Calculated properties

crystal & symmetry & case & functional & remark & result \\
\hline
amorphous oxide with a metal composition of In:Ga:Zn = 1:1:4 & - & O atom (bonded to 1 In, 1 Ga and 1 Zn; 3.42 Å from the defect) at interstitial H (charge -1; as a hydroxyl; nearest metals Zn at 2.4 Å, Ga at 2.6 Å, Zn at 2.6 Å, Ga at 2.7 Å and Zn at 2.8 Å) & DFT-r2SCAN & such values missed their lab check; a learned potential made the glass; the structure isn't a minimum in HSE06; it may ionize in a larger cell; metals trap two of the electrons, and in HSE06 such forms are almost never as stable as charge +1; includes a lasting rearrangement of the glass & ¹⁷O quadrupole coupling C_Q (eQV_zz/h) 5.16 MHz; η_Q 0.42 \\
Ru* on Ru(10-15) in the presence of 13.3 preadsorbed O* per nm² & - & surface cell area 1.35 nm² & rev-vdW-DF2 & the layer rearranges into a higher form than its reference, and a lower one may exist; the search may have missed a lower arrangement of the layer & net QTAIM charge on the adsorbate 0.88 e; change in work function due to adsorption -0.22 eV; upper end of the adsorbate's harmonic vibrational spectrum 338 cm-1 \\
Ga-Zn-O in the amorphous phase (Ga:Zn at. ratio 5:1) & - & Ga atom (bonded to 4 O at 1.81 to 1.87 Å) (the highest in coupling of 3 such), defect-free, melt-quenched sample 5 & LAK on r2SCAN geometries & such values missed their lab check; a learned potential made the glass & nuclear quadrupole coupling constant C_Q of ⁷¹Ga 12.5 MHz \\
amorphous oxide with a metal composition of In:Ga:Zn = 1:4:1 & - & O atom (bonded to 2 Ga and 1 Zn; 3.27 Å from the defect) at an O vacancy (charge 0; the missing O was bonded to 1 In, 2 Ga and 1 Zn; nearest metals Ga at 1.5 Å, Zn at 1.7 Å, Ga at 2.3 Å, In at 2.3 Å and Ga at 3.5 Å) & LAK on r2SCAN geometries & such values missed their lab check; a learned potential made the glass & ¹⁷O quadrupole coupling C_Q (eQV_zz/h) 4.89 MHz \\
Si adatom on W(100) & - & - & RPBE & not checked against measurements & E_ads (vs. isolated atom, negative = bound) -6.365 eV \\
cubic NbC (niobium carbide) & Fm-3m & vacancy-assisted Be migration, substitutional on the Nb site, paired with V_Nb & DFT-r2SCAN & - & Q_Bader(Be), lowest-energy state 1.70 e; local magnetic moment on Be in the most stable configuration 0 Bohr magnetons; ground-state relaxation volume -5.5 Å3; shortest Be–C interatomic distance in the most stable configuration 1.87 Å \\
amorphous InGaZnO4 cooled from the melt at 270 K/ps & - & O atom (neighbours Ga at 1.78 Å (which has 4 O), Ga at 1.79 Å (5 O)), quenched configuration 6, free of defects, after an energy-lowering rearrangement, broadening width 1 eV, measured ZnO peak used as the energy calibration standard & r2SCAN with a full core hole & not checked against measurements; a learned potential made the glass & absolute height of the 1st of 2 peaks in the oxygen K-edge absorption spectrum 1.12 Mb; peak absorption cross section at the oxygen K edge (2nd peak out of 2) 0.78 Mb \\
amorphous oxide with a metal composition of In:Ga:Zn = 3:2:1 & - & O atom (bonded to 2 In and 1 Ga; 3.94 Å from the defect) at an O vacancy holding two H (charge 0; as two H on metals; the missing O was bonded to 3 In and 1 Ga; nearest metals In at 2.1 Å, Ga at 2.2 Å, In at 2.4 Å, In at 2.4 Å and Ga at 3.7 Å) & HSE06 on r2SCAN geometries & such values missed their lab check; a learned potential made the glass & ¹⁷O quadrupole coupling C_Q (eQV_zz/h) 4.57 MHz \\
monoclinic hafnium oxide & - & Y–Sn complex (Y_Hf–Sn_Hf), spin-1 center in the +1 charge state, symmetry close to C1 & DD-PBE0 on HSE06 geometries & - & total hafnium spin population -0.06 electrons; total oxygen spin population 2.06 electrons; total tin spin population -0.01 electrons; total yttrium spin population 0.01 electrons \\
bare Ta(110) & - & ordered monolayer of the phosphonic acid C6H6F9O3P (R-PO(OH)2 → RPO3H* + ½ H2, R = 1H,1H,2H,2H-perfluorohexyl) & rev-vdW-DF2 & this kind of calculation missed its lab check & packing density with the lowest energy per molecule among 2.61, 3.26 and 3.72 2.61 molecules/nm² \\
hexagonal boron nitride & - & vacancy–C complex (Va_B–C_B), at the measured lattice, charge -1, spin 1/2, about Cs symmetry, nucleus: N with 2 B at 1.39 Å, with the most spin & DFT-HSE06 & - & site-projected net spin of p character (PAW sphere) 0.324 electrons \\
reaction SiH3CH3* → SiH2CH3* + H* on Ru/Si-terminated CsCl-type RuSi(110) precovered with 14.4 Si per nm² & - & surface cell area 0.97 nm² & r2SCAN+rVV10//rev-vdW-DF2 & the same calculation in rev-vdW-DF2 missed its lab check on clean surfaces' barriers & reaction barrier measured from the adsorbed reactant 0.76 eV; apparent activation barrier, referenced to the gas-phase reactant 0.46 eV \\
reaction Rh(EtCp)(chd)* → Rh(cyclo[CH2CHCHCHCHCH])(EtCp)* + H* on Rh(211) precovered with 7.3 CO per nm² & - & 1.78 nm² cell, chd: 1,3-cyclohexadiene & rev-vdW-DF2 & this method missed its lab check on clean surfaces' barriers; the barrier may be far too high, as the path may not begin at the reactant's lowest pose; the barrier may be too low, as DFT didn't follow the whole path; it binds differently on the clean surface & change in apparent activation energy relative to the clean surface, both measured from the gas phase 2.12 eV \\
alpha-alumina & R-3c & C atom occupying an O lattice site, N↑ − N↓ equivalent to 0 μB at q = +2 and 1 μB at q = +1 & DFT-r2SCAN & it has rearranged away from the named sites; one charge is never the lowest (negative U); this method missed its lab check & double donor level (+2/+1) above E_v 1.86 eV; double donor level (+2/+1) below E_c 5.29 eV \\
P penetration TS at IrAl(110) (Al/Ir-terminated) & - & 2.0 P nm⁻², linking the most stable surface site with the most stable site at a depth of 2.15–4.3 Å & rev-vdW-DF2 & a whole plane shifted sideways, so it may depend on the slab's size; the saddle leads to a state with a displaced host atom & h_P above the clean-surface top atomic plane -2.49 Å; nearest P–Ir separation 2.21 Å; nearest P–Al separation 2.31 Å; atoms-in-molecules (AIM) charge of phosphorus -0.24 e \\
three-coordinated Si bonded to one Ge, one O and one Si near the interface of HfO2/SiO2 on Si0.5Ge0.5(001) biaxially strained to Si & - & 0.7 Å into the Si0.5Ge0.5 from interface 1, the upper (001) face of Si0.5Ge0.5 against SiO2, total charge 0, reaction: among the atoms of Si• + H2S, a step that breaks Ge-Si, Hf-S and S-H and forms Si-H and Si-S & DFT-r2SCAN & one path at one site in one model; a more direct path may be much lower; not checked against measurements & E_TS − E(DB⁰) − E(H2S, gas) 0.91 eV \\
amorphous oxide with a metal composition of In:Ga:Zn = 2:1:1 & - & mean spectrum of 8 random O atoms, non-defective cell, melt-quench realization 6, spectrum broadened by 1 eV, photon energies calibrated using the experimental ZnO peak & r2SCAN with half a core hole & not checked against measurements; a learned potential made the glass & absolute height of the 1st of 2 peaks in the oxygen K-edge absorption spectrum 1.00 Mb; peak absorption cross section at the oxygen K edge (2nd peak out of 2) 0.90 Mb \\
protolytic elimination of HF from WHF5 + H2 to form WH2F4 in the gas phase & - & - & transition-state theory with Eckart tunneling on ωB97M-V//ωB97X-D3(BJ) & this method missed its lab check on rates & log10 of the per-collision reaction probability at 100 °C in the high-pressure limit -19.0; log10 of the per-collision reaction probability at 200 °C in the high-pressure limit -15.8; log10 of the per-collision reaction probability at 300 °C in the high-pressure limit -13.7; log10 of the per-collision reaction probability at 400 °C in the high-pressure limit -12.3 \\
fluorinated (-111) surface of monoclinic ZrO2 with 18.0 F atoms per nm² & - & reaction Zr(NH2)* + F* + NH3(g) → Zr(NH2)2* + HF(g) at a top Zr atom (originally bonded to 6 F; already out on the surface, 6.4 Å from its lattice site), reconstructed surface, 1.33 nm² cell & r2SCAN+rVV10 & not checked against measurements; a state may be metastable; includes a rearrangement of the surface; the surface has many rebuilt forms, and lower ones may exist; the surface is metastable, as it has a lower form & ligand uptake energy (negative = exothermic) 0.95 eV \\
diffusion of cobalt atoms along the Σ9 coincidence-site-lattice symmetric tilt boundary (114)[1-10] in fcc copper & - & - & DFT-r2SCAN & this method missed its lab check & ΔE_seg (reference: most stable solute site in bulk Cu, negative = segregation favored) 0.00 eV \\
cubic Y2O3 & Ia-3 & Si on Y's site, on the Y site with 6 O neighbours at a mean 2.28 Å, net spin 0 μB at charge +1 and 1 μB at charge 0 & DFT-HSE06 & one charge is never the lowest (negative U); such energies were too low in their lab check & vertical photoionization energy for electron emission from charge state 0 1.87 eV \\
4H-silicon carbide & - & Cd atom occupying a Si lattice site, 4H polytype, charge +1, spin 3/2, on the hexagonal site of Si, about C3v symmetry, nucleus: C with 4 Si at 1.88 to 1.89 Å, 2.88 Å from the atom with the most spin, mean of 3 alike, the higher in isotropic coupling's size of 2 such & DFT-HSE06 & - & smallest-magnitude principal component of the carbon-13 HFC tensor 2.06 MHz; middle principal component of the carbon-13 HFC tensor (ordered by magnitude) 2.18 MHz; largest-magnitude principal value of the ¹³C hyperfine tensor 7.25 MHz; core polarisation term of the ¹³C isotropic HFCC -1.78 MHz \\
In-Ga-O in the amorphous phase (In:Ga at. ratio 1:2) & - & Ga atom (bonded to 4 O; 3.33 Å from the defect) at interstitial H (charge +1; as a hydroxyl; nearest metals Ga at 2.5 Å, Ga at 2.7 Å, Ga at 2.7 Å, In at 2.7 Å and Ga at 3.3 Å) & DFT-r2SCAN & not checked against measurements; a learned potential made the glass; without the cell's charged background, about 0.2 eV higher per unit of positive charge; with the core hole its sign may differ & Ga 1s BE shift (initial state only) vs. mean Ga BE of the defect-free film 0.40 eV; initial-state gallium 1s core-electron binding energy minus that of the same atom without the defect 0.08 eV \\
tetragonal CuAl2 (copper dialuminide) & I4/mcm & randomly distributed substitutional Ge on Al sites, 6.2 defects per 100 lattice sites, i.e. 9% of the Al sublattice & DFT-PBEsol & - & density ρ 4.80 g cm⁻³; (V − V_perfect)/V_perfect at equal number of lattice sites (uncertainty ≥ 0.5 pp) 0.4 % \\
beta-silicon nitride & P63/m & Ir atom occupying a Si lattice site, charge -2, spin 1/2, about C1 symmetry, nucleus: N with 2 Si at 1.64 Å and 1 Ir at 2.14 Å, 2.14 Å from the atom with the most spin & DFT-HSE06 & the ground state is unsure & smallest-magnitude principal value of the ¹⁴N hyperfine tensor 27.2 MHz; ¹⁴N A-tensor eigenvalue of intermediate magnitude 27.5 MHz; ¹⁴N HFC tensor principal value of greatest magnitude 42.7 MHz; core-polarization contribution to the ¹⁴N isotropic hyperfine coupling constant -4.46 MHz \\
Ga-Zn-O in the amorphous phase (Ga:Zn at. ratio 1:5) & - & Zn atom (bonded to 3 O; to 4 O without the defect; 1.68 Å from the defect) at an O vacancy (charge 0; the missing O was bonded to 4 Zn; nearest metals Zn at 1.6 Å, Zn at 1.7 Å, Zn at 1.7 Å, Zn at 2.0 Å and Zn at 3.1 Å) & HSE06 on r2SCAN geometries & such values missed their lab check; a learned potential made the glass; the sign means little, as η is near 1 & ⁶⁷Zn NQCC (C_Q) -17.1 MHz \\
hexagonal TaN (tantalum nitride) & P-6m2 & Br bound to the Ta vacancy & DFT-r2SCAN & not checked against measurements; the small cell strains the interstitial, raising its energy & log₁₀ c_v for 50% Br trapping at 100 °C (c_v in vacancies per host atom) -98.9; log₁₀ c_v for 50% Br trapping at 400 °C (c_v in vacancies per host atom) -55.0; log₁₀ c_v for 50% Br trapping at 800 °C (c_v in vacancies per host atom) -34.7 \\
gaseous Ni(EtCp)F & - & name: (ethylcyclopentadienyl)fluoronickel & G0W0@ωB97X-D3(BJ)//ωB97X-D3(BJ) & not checked against measurements & E_B of occupied level 7 (numbered from the HOMO, degenerate levels grouped) 11.1 eV; E_B of occupied level 8 (numbered from the HOMO, degenerate levels grouped) 12.0 eV; E_B of occupied level 9 (numbered from the HOMO, degenerate levels grouped) 12.0 eV; E_B of occupied level 10 (numbered from the HOMO, degenerate levels grouped) 12.0 eV; E_B of occupied level 11 (numbered from the HOMO, degenerate levels grouped) 12.3 eV; E_B of occupied level 12 (numbered from the HOMO, degenerate levels grouped) 12.3 eV \\
tetragonal ZrSiO4 (zirconium silicate) & I41/amd & N–F complex (N_O–F_O), charge +1, spin 1/2, about Cs symmetry, nucleus: O with 1 Si at 1.63 Å and 2 Zr at 2.12 to 2.30 Å, 2.78 Å from the atom with the most spin, mean of 2 alike & r2SCAN on HSE06 geometries & - & ¹⁷O quadrupolar coupling constant C_Q -2.49 MHz; ∫(ρ↑ − ρ↓) dV over the atom's Voronoi cell 0.029 electrons \\
a-In2O3 & - & O atom (bonded to 4 In; 3.68 Å from the defect) at interstitial H (charge +1; as a hydroxyl; nearest metals In at 2.4 Å, In at 2.6 Å, In at 2.7 Å, In at 2.9 Å and In at 3.0 Å) & DFT-r2SCAN & not checked against measurements; a learned potential made the glass; without the cell's charged background, about 0.2 eV higher per unit of positive charge; with the core hole its sign may differ & O 1s BE shift (initial state only) vs. mean O BE of the defect-free film 0.17 eV; initial-state oxygen 1s core-electron binding energy minus that of the same atom without the defect 0.12 eV \\
trigonal SiO2 (silica) & P3121 & cleavage fracture on (10-10) planes, α-quartz structure, cleaved between atomic planes 0.61 Å apart, Si-terminated on one side and O-terminated on the other & PBEsol on rescaled r2SCAN geometries & not checked against measurements & σ_max of the rigid traction–separation curve (estimated at the r²SCAN peak position) 53.3 GPa \\
silicon (111) surface, initially bare with a (2×2) adatom and rest-atom structure, with 19.5 × 10¹⁴ F atoms/cm² adsorbed & - & reaction HF(g) → F(surface) + 1/2 H2(g), 1.53 nm² surface cell & HSE06//r2SCAN+rVV10 & r2SCAN+rVV10 missed its lab check on metals; a rebuilt layer, which a real surface needn't reach & mean energy of reaction for building up this coverage from zero -1.37 eV \\